DFT results

According to PBEsol (partly with r²SCAN force constants) + T-matrix and Boltzmann transport, a sulfur-on-carbon substitution (SC) in 4H-carborundum (4H polytype, hexagonal (h) C site, charge +2, no free-carrier scattering, averaged over directions) (remark: the same calculation in r2SCAN missed its lab check on dopants that give free carriers; the defect's scattering is probably a little low) has a lattice thermal conductivity (LTC) with 1 × 10^17 defects/cm^3 at T = 300 K of 425 W/mK, a phonon thermal conductivity at 300 K and a defect density of 1 × 10¹⁸ cm⁻³ of 421 W/mK, a lattice thermal conductivity κ_l (300 K, 1e19 defects/cm³) of 388 W/mK, a phonon thermal conductivity at 300 K and a defect density of 1 × 10²⁰ cm⁻³ of 271 W/mK and a 300 K lattice thermal conductivity at a defect density of 1E21 cm-3 of 135 W/mK.